Calculated properties

1. FeN (iron mononitride) in P6₃mc, No. 186: HSE06 hybrid DFT calculated smallest direct gap 2.42 eV
2. Sm₂Gd₂Cu₂TiO₁₀ in P2₁, No. 4: r²SCAN+U (remark: 4f moments left out) total magnetic moment per atom 0.00 μB per atom
3. Mg₂SnN in Pbcm, No. 57: r²SCAN, from the Fermi surface ⟨ħω_p⟩ 5.28 eV
4. (112̄3)-oriented NbZn₂ surface in P6₃/mmc, No. 194: r2SCAN meta-GGA E_surf 2.18 J m-2
5. InTe₂ in P3̄m1, No. 164: r²SCAN+rVV10 total magnetic moment per atom 0.00 μB per atom
6. Mg₃Te₂Se in Cc, No. 9: HSEsol electronic part of the relative permittivity (εel) 4.84, frequency of the lowest Γ-point optical mode 43 1/cm, wavenumber of the highest vibrational mode at the Brillouin zone center with TO–LO splitting 312 1/cm
7. BeCdAs₄ in Pc, No. 7: HSE06 hybrid DFT calculated E_gap 1.31 eV
8. (112̄0)-oriented Zr₅Al₃C surface in P6₃/mcm, No. 193: r2SCAN meta-GGA work function Φ 4.42 eV
9. Cu(BF₄)F in Pnma, No. 62: r²SCAN+U+rVV10 total magnetic moment per atom 0.00 μB per atom
10. half-Heusler NbIrGe in F4̄3m, No. 216: r²SCAN with spin-orbit coupling E_inv (r2SCAN, negative for inverted bands) 1.65 eV
11. KCuGeS3 in C2/c, temperature: 300: r2SCAN meta-GGA r2SCAN-BTE phonon thermal conductivity at 300 K, maximised over all directions 1.65 W m-1 K-1, r2SCAN-BTE orientationally averaged lattice thermal conductivity at 300 K in the isotopically pure limit 1.26 W m-1 K-1, proportion of heat-carrying phonon scattering due to four-phonon interactions in an r2SCAN BTE calculation at 300 K 17.8 %, phonon MFP at 50% of cumulative κL at 300 K from the Boltzmann transport equation with r2SCAN 22.9 nm, lattice contribution to the thermal conductivity along a at 300 K (Boltzmann transport, r2SCAN functional) 1.65 W m-1 K-1, b-axis κl at T = 300 K obtained by solving the BTE with the r²SCAN functional 1.61 W m-1 K-1
12. (0 0 1)-oriented NaAsP₂S₆ surface in P1, No. 1: r2SCAN meta-GGA E_surf 0.02 J m-2
13. NaTaO₂ in P6̄m2, No. 187: r2SCAN meta-GGA bulk modulus K 170 GPa
14. TiRuSi4 in F222: r2SCAN meta-GGA heat of formation -0.43 eV atom⁻¹
15. BaLa₂Se₄ in I4̄2d, No. 122: HSE06 hybrid DFT (remark: with a line 96% as strong at 149 cm⁻¹) HSE06 frequency of the most intense IR mode 123 1/cm
16. Mn₄FeAs₄ in I4/m, No. 87: r2SCAN meta-GGA calculated E_gap 0.00 eV
17. Sc₃Os₃Ge₂Si in P6̄2m, No. 189: r2SCAN meta-GGA D_calc 10.34 g cm⁻³, energy above the lowest-energy combination of other phases -82 meV/atom, crystal binding energy relative to isolated atoms 6.27 eV atom⁻¹, density of states at the Fermi energy 0.18 per eV per atom
18. Ba₂Cu₃O₅ in Cmmm, No. 65: Boltzmann equation in the hybrid HSE06 fraction of the lattice thermal conductivity due to wave-like tunneling at 300 K with the HSE06 hybrid functional 8.00 %, mean phonon Γ/ω (HSE06, 300 K) 2.7 %
19. Na₄MoO₅ in P2₁/c, No. 14: r2SCAN meta-GGA total magnetic moment per atom 0.00 μB per atom
20. Sr8Ni7H24 in I4/mmm: r2SCAN meta-GGA minimum plasma frequency over polarization directions 3.10 eV, ratio of the second-largest to the largest principal plasma energy 1, fraction of incident solar radiation absorbed by a flat surface 52 %, light transmittance τv of a layer of thickness 200 nm under daylight illumination 3 %, −Re(ε)/Im(ε) at a wavelength of 555 nm 0.00, optical reflectance for 555 nm light 11 %
21. MoRe₃B₄ in P6̄m2, No. 187: r2SCAN meta-GGA total magnetic moment per atom 0.00 μB per atom
22. (202̄3)-oriented Sc₂MoC₂N surface in P6₃/mmc, No. 194: r2SCAN meta-GGA E_surf 2.09 J m-2
23. Ba₂Pd in P3̄m1, No. 164: r2SCAN meta-GGA total magnetic moment per atom 0.00 μB per atom
24. Cs₄Te₃O₉ in C2, No. 5: HSE06 hybrid DFT atomic volume 28.1 Å3/atom